Simulation summary

* monoclinic HfO₂, Sr dopant on a Hf site adjacent to a W dopant on a Hf site (Sr_Hf–W_Hf), ground-state configuration in each charge state: DFT-HSE06 (remark: the supercell may bias an open shell's anisotropy; not checked against measurements) sensitivity of the defect formation energy to biaxial tensile strain in the (001) plane, charge state -1, electron chemical potential at the VBM -202 meV/%, slope of defect formation energy vs. tensile strain, uniaxial stress along [100], charge -1, Fermi level at the valence band edge -99 meV/%
* α-Al₂O₃, Zn dopant on an Al site adjacent to a missing O atom (Zn_Al–v_O), ground-state configuration in each charge state: DFT-HSE06 (remark: the supercell may bias an open shell's anisotropy; not checked against measurements) strain derivative of the formation energy in charge state 0 under tensile biaxial strain in the (001) plane -93 meV/%, rate of change of the formation energy with uniaxial-stress tensile strain along [100], q = 0, lowest value over orientations -66 meV/%, dE_f/dε for uniaxial stress ∥ [100] (ε > 0 in tension, q = 0, max. over orientations) 7 meV/%